First-principles data

| formula | space group | system | theory | remark | result |
|---|---|---|---|---|---|
| Ti$_4$Pt$_3$NiGe$_4$ | R3m, No. 160 | Pd-on-Ni substitution, 1 out of 4 | r²SCAN | - | unit-cell parameter a 4.165 Å; length of lattice vector c 40.81 Å; mean dopant–neighbour distance over the 8 closest atoms 2.565 Å; relative change in mean atomic volume 0.860 % |
| NiAuSn$_4$ | P2$_1$/c, No. 14 | - | r²SCAN+rVV10 | - | E$_f$ -0.1 eV per atom |
| Ga$_5$P$_2$As$_2$Sb | C2, No. 5 | Ge-on-As substitution, 1 out of 6 | r²SCAN | - | unit-cell parameter a 12.65 Å; b-axis lattice constant 5.657 Å; length of lattice vector c 8.964 Å; mean dopant–neighbour distance over the 4 closest atoms 2.427 Å; relative change in mean atomic volume 0.100 % |
| Sc$_6$GeTe$_3$S$_2$ | C2, No. 5 | - | HISS | - | average volume per atom 22 Å^3/atom |
| CaTiIr$_2$Ge | I$\bar{4}$m2, No. 119 | neutral Ti on the Ca site, relative to the pure elements, supercell of 25 atoms | PET-OMAD-S (machine-learned potential) | - | formation energy 1.3 eV |
| ReMo3S6Se2 | Pmm2 | neutral vacant S site (Vac_S) (next to 2 Mo and 1 Re), 24-atom cell, chemical potentials of the pure elements | r²SCAN | doubtful: it includes the strain energy of another functional's geometry | formation energy 1.8 eV |
| BaIrRhB$_2$ | I$\bar{4}$m2, No. 119 | - | r²SCAN | - | unit-cell parameter a 3.924 Å; length of lattice vector c 11.45 Å |
| Mn2FeAl3 | P4/mmm | - | r²SCAN | - | DOS near E$_F$ (about ±0.2 eV) 0.606 states/eV per atom; spin polarization near E$_F$ -16.37 %; max. atomic spin moment m$_s$ 2.521 Bohr magnetons |
| TiMnRhCo | F$\bar{4}$3m, No. 216 | - | BEEF-vdW | - | DOS near E$_F$ (about ±0.2 eV) 0.446 states/eV per atom; mean carrier speed at the Fermi energy 3.088 10⁵ m/s; spin polarization near E$_F$ 25.27 %; max. atomic spin moment m$_s$ 3.452 Bohr magnetons |
| La$_2$WN$_4$(0 1 0) slab | Fddd, No. 70 | 13.3 Å thick film | HISS | - | calculated direct band gap 2.585 eV |
| Sb$_4$SeTe$_5$ | Imm2, No. 44 | neutral Se on the Te site (site 4 of 5), 30-atom supercell | HSE06 | doubtful: the cells may differ in a second way, such as a distortion that only some of them made, so their differences needn't come from the stated change | DOS near E$_F$ (about ±0.4 eV) 0.443 states/eV per atom |
| G-phase Ti$_6$Ni$_7$Al$_{16}$ | - | Zn-on-Al substitution (12-fold site), 1 out of 16 | BEEF-vdW | - | DOS near E$_F$ (about ±0.4 eV) 0.450 states/eV per atom |